DFT results

At the PBEsol level, the (110) surface plane of rubidium aluminate (RbAlO2) (I-42d) (7.9 Å slab) shows a γ_surf of 1.18 J m-2. According to r2SCAN, a (100) film of Y2IrSi2 (about 13 Å thick (on the ordered crystal's own axes), with Sc for the outermost Y) has a density of states within about 0.2 eV of the Fermi energy of 0.589 states/eV per atom. At the PBEsol level, H incorporated on the O sublattice (HO) (next to 1 Si) in ordered Sn0.25Ge0.25Si0.5O2 (P-4) (1 out of 16) shows a total spin moment ms of the cell of 1 μ_B and a maximum atom-resolved spin moment of 0.135 μ_B. At the PET-OMat-S (machine-learned potential) level, the (11-20) surface plane of CrIr intermetallic (P-6m2) (12.0 Å slab) shows a γ_surf of 2.85 J m-2. According to PBEsol, the (10-10) surface plane of magnesium nickel arsenide Mg2Ni3As (P63/mmc) (4.3 Å slab) has a density of states within about 0.2 eV of the Fermi energy of 0.804 states/eV per atom. According to PBEsol, Ge incorporated on the In sublattice (GeIn) in CuIn intermetallic (P63/mmc) (1 out of 12) (remark: doubtful) has a substitutional energy of 0.14 eV. According to HSE06, TaWCo3Ni3 (Amm2) has a density of states within about 0.4 eV of the Fermi energy of 0.347 states/eV per atom. At the vdW-DF3-opt2 level, the (010) surface plane of zirconium zinc silicide Zr2ZnSi (Amm2) (7.6 Å slab) shows a density of states within about 0.2 eV of the Fermi energy of 0.893 states/eV per atom. At the HSE06 level, the (100) surface of HgZnSe2 (Pna21) (14.3 Å film) shows a γ_surf of 0.21 J m-2. At the r2SCAN level, the (100) surface of Fe8Co2Si (C2/m) (13.7 Å film) shows a WF of 4.36 eV. According to r2SCAN+D3(BJ), P incorporated on the Te sublattice (PTe) in Ag2HgGeS3Te (Cm) (1 out of 4) (remark: doubtful: it includes the strain energy of another functional's geometry) has a substitutional energy of 0.80 eV. At the vdW-DF3-opt1 level, Pd5Al3 intermetallic (P63/mcm) shows a density of states within about 0.4 eV of the Fermi energy of 0.330 states/eV per atom. According to r2SCAN+SOC, neutral antisite La on the Ru sublattice (LaRu) in SrCa2LaRu intermetallic (P4/mmm) (30-atom supercell) has a density of states within about 0.4 eV of the Fermi energy of 0.832 states/eV per atom. According to r2SCAN, a neutral vacancy on the Zn sublattice (VZn) in Zr3PdZn2 intermetallic (P4/mmm) (24-atom supercell) has an average outward displacement of the defect's nearest neighbors of -0.065 Å and a displacement d_max of the most displaced host atom of 0.071 Å. At the r2SCAN level, the (110) surface of Ti2NbCo (P4/mmm) (4.2 Å film) shows a calculated band-gap energy of 0.00 eV. According to BEEF-vdW, InGa5Te4S2 (Cm) has a conduction-band effective mass of 0.40 m_0. At the SevenNet-0 (machine-learned potential) level, a neutral vacancy on the Mg sublattice (VMg) (site 2 of 3) in Sr2Mg4Sn3Bi intermetallic (P-4m2) (30-atom supercell, referenced to the pure elements) shows an E_f of 0.84 eV. At the vdW-DF3-opt1 level, a neutral vacancy on the Mo sublattice (VMo) (next to 6 Al and 6 Pt) in NbMo2Pt4Al4 intermetallic (Cm) (33-atom supercell, referenced to the pure elements) (remark: doubtful: it includes the strain energy of another functional's geometry) shows an E_f of 0.49 eV. At the r2SCAN+rVV10 level, Pb incorporated on the In sublattice (PbIn) (site 3 of 4) in In4NP2As (P1) (1 out of 16) (remark: doubtful: the moment doesn't fit the electron count, so bands are partly filled on this k-mesh) shows a total spin moment ms of the cell of 0.778 μ_B and a maximum atom-resolved spin moment of 0.168 μ_B. According to PBEsol+SOC, Mg4Pt4Zn3In intermetallic (P-43m) has a calculated band-gap energy of 0.00 eV. At the HSE06 level, a neutral O interstitial in BaUSi2O8 (Cmcm) (24-atom cell) shows a calculated largest eigenvalue gap in the neighborhood of the Fermi level of 2.053 eV, a calculated energy gap between occupied and unoccupied states of 1.397 eV and a maximum atom-resolved spin moment of 1.310 μ_B. According to r2SCAN+D3(BJ)-ATM, O incorporated on the N sublattice (ON) (site 3 of 4) in In3N2P (P1) (1 out of 8) has a substitutional energy of -2.35 eV. According to r2SCAN, the (100) surface plane of PtPd2Ag6 intermetallic (C2/m) (8.4 Å slab) has a density of states within about 0.2 eV of the Fermi energy of 0.310 states/eV per atom. According to HSE06, cesium dibromoiodide (CsIBr2) (R-3m) has a V/N of 42.6 Å³ per atom. According to PET-OMat-S (machine-learned potential), the molybdenum nickel silicide MoNi2Si3 (Pmc21) has a V/N of 13.0 Å³ per atom. According to r2SCAN, a neutral vacancy on the Si sublattice (VSi) (10-fold site) in titanium tantalum silicide Ti2TaSi6 (C222) (36-atom supercell) has an average outward displacement of the defect's nearest neighbors of 0.004 Å and a displacement d_max of the most displaced host atom of 0.108 Å. According to PBEsol, a neutral vacancy on the P sublattice (VP) (6-fold site) in manganese cobalt phosphide MnCo6P4 (P-6m2) (33-atom supercell, referenced to the pure elements) has an E_f of 3.37 eV. At the HSE06 level, the (100) surface plane of CaScPt2Al intermetallic (I-4m2) (12.5 Å slab) shows a calculated band-gap energy of 0.00 eV. At the PBEsol level, the (101) surface plane of Ti4MnIr intermetallic (P4/mmm) (11.5 Å slab) shows an average nearest-neighbor distance ⟨dNN⟩ of 2.496 Å, an extent of the slab's atomic coordinates along the surface normal of 10.53 Å and a shortest interatomic distance of 2.282 Å. According to PBEsol, Y8O3N (C222) has a calculated band-gap energy of 0.00 eV. At the GAM level, Sr incorporated on the K sublattice (SrK) in rubidium potassium aluminum fluoride RbKAlF5 (Pmmm) (1 out of 4) (remark: doubtful: it includes the strain energy of another functional's geometry) shows a substitutional energy of 0.93 eV. At the r2SCAN level, a neutral vacancy on the Cu sublattice (VCu) (4-fold site) in Sr2PdCu3Sn4 intermetallic (P-4m2) (30-atom supercell) shows a density of states within about 0.4 eV of the Fermi energy of 0.436 states/eV per atom.